DFT results

yttrium tungsten nitride YWN2 in Pnma, (111) surface by r2SCAN => surface energy σ 2.1 J m-2
sodium silver oxide NaAg3O2 in Ibam, (010) surface by r2SCAN => surface energy σ 0.8 J m-2
FNaO6SrTa2 in Imma, (010) surface by r2SCAN => surface energy σ 1.3 J m-2
intermetallic Gd3Pd4 in R-3, (41-50) surface by r2SCAN => surface energy σ 1.2 J m-2
scandium zirconium nitride ScZr2N2 in Immm, (010) surface by r2SCAN => surface energy σ 1.6 J m-2
Ta6Cu8Be15 in Fm-3m, (331) surface by r2SCAN => surface energy σ 2.9 J m-2
AuCuSiTe4Zn in I-4, (100) surface by r2SCAN+rVV10 => surface energy σ 0.6 J m-2
GeSb2S4 in R3m, (11-20) surface by r2SCAN+rVV10 => surface energy σ 0.4 J m-2